Calculated properties

crystal  space group  case  method  remark  formation energy [eV]
Ag₂BiK₄Sb  Amm2  neutral point defect V(Ag), 32-atom supercell, elemental reference states  r²SCAN+D3(BJ)  doubtful  0.92
Zr₄IrPt intermetallic  P4/mcc  neutral point defect V(Ir), 24-atom supercell, elemental reference states  vdW-DF-C09  doubtful: it includes the strain energy of another functional's geometry  3.73
Ir₄CuGa₃ intermetallic  I4/mmm  neutral point defect Cu(Ga) (8-fold site), 32-atom supercell, elemental reference states  GGA-PBEsol  -  1.69
Ga₅AlSb₆ (gallium aluminum antimonide)  Pm  neutral point defect Al(Ga) (site 4 of 5), 24-atom supercell, elemental reference states  GGA-PBEsol  -  0.01
Ag7Cu  I4/mmm  neutral O interstitial, 32-atom cell, Ag-rich  SevenNet-0 (machine-learned potential)  -  0.00
Ta₂V₃Ni intermetallic  R3̄m  neutral point defect v(Ni), 24-atom supercell, elemental reference states  r2SCAN meta-GGA  -  3.24
Au₂CuSn₃ intermetallic  P312  neutral point defect Cu(Au) (next to 2 Cu and 6 Sn), 36-atom supercell, elemental reference states  GGA-PBEsol  -  0.29
Ni3Ga7  Im-3m  neutral Ni vacancy, 40-atom cell, Ga-rich  SOGGA  doubtful: it includes the strain energy of another functional's geometry  0.37
C₃Hf₈N₂  C2/m  neutral point defect V(Hf) (next to 3 C and 1 N), 26-atom supercell, elemental reference states  PET-OMAD-S (machine-learned potential)  -  4.96
Ba₄TaRu₃O₁₂ (barium tantalum ruthenium oxide)  R3̄m  neutral point defect V(O) (next to 2 Ru), 40-atom supercell, elemental reference states  GGA-PBEsol  -  3.56
ordered Zr₀.₂₅Ti₀.₇₅PtSi  Pm  neutral point defect V(Pt) (site 3 of 4), 24-atom supercell, elemental reference states  r²SCAN+SOC  doubtful: it includes the strain energy of another functional's geometry  3.06
Mn₃Pd₁₂Sb (manganese palladium antimonide)  P4/mmm  neutral point defect Sb(Mn) (site 2 of 2), 32-atom supercell, elemental reference states  r²SCAN+rVV10  doubtful: it includes the strain energy of another functional's geometry  -0.28
TlCuSe (thallium copper selenide)  P4/nmm  neutral point defect V(Cu), 24-atom supercell, elemental reference states  r²SCAN+rVV10  -  0.06
ordered Cd₀.₁₂₅Zn₀.₈₇₅S₀.₇₅Te₀.₂₅  P3m1  neutral point defect V(S) (site 6 of 6), 48-atom supercell, elemental reference states  DFT-LDA  doubtful: it includes the strain energy of another functional's geometry  4.29
Fe6AlGe  P-6m2  neutral Fe vacancy (site 1 of 2), 24-atom cell, from the pure elements  GGA-PBEsol  -  1.48
aluminate sodalite Al₆Cd₄O₁₂S  -  neutral point defect Heᵢ, 46-atom supercell, elemental reference states  HSE06 hybrid DFT  doubtful: it includes the strain energy of another functional's geometry  0.40
SrIrRh₂Ga₄ intermetallic  R3̄m  neutral point defect V(Ir), 32-atom supercell, elemental reference states  BEEF-vdW  doubtful: it includes the strain energy of another functional's geometry  0.59
LaN2  I4/mmm  neutral N vacancy, 24-atom cell, La-rich  HSE06 hybrid DFT  doubtful: it includes the strain energy of another functional's geometry  -2.05
AlAsIn₆P₆  R3m  neutral point defect V(P) (site 2 of 6), 42-atom supercell, elemental reference states  SevenNet-l3i5 (machine-learned potential)  -  1.86
Lu₄Zr₃O₁₂ (lutetium zirconium oxide)  P1̄  neutral point defect V(Zr) (site 1 of 2), 38-atom supercell, elemental reference states  HSE06 hybrid DFT  doubtful: two programs disagree under PBEsol  17.02
Cd₂HgSTe₂  I4̄m2  neutral point defect Hg(S), 30-atom supercell, elemental reference states  SevenNet-l3i5 (machine-learned potential)  -  1.88
BaGaGeH  P3m1  neutral point defect Geᵢ, 36-atom supercell, elemental reference states  MS0  doubtful: it includes the strain energy of another functional's geometry  3.66
Sc₄IrZn₃ intermetallic  P4/mmm  neutral point defect V(Ir), 32-atom supercell, elemental reference states  MS-B86bl  doubtful: it includes the strain energy of another functional's geometry  2.72
NiAs-type AlP  P6₃/mmc  neutral point defect Pᵢ, 48-atom supercell, P-rich conditions  MACE-MPA-0 (machine-learned potential)  -  2.16